C8H6BrN3O (P-1)
functional: r2SCAN+rVV10
average volume per atom: 11.0 Å³ per atom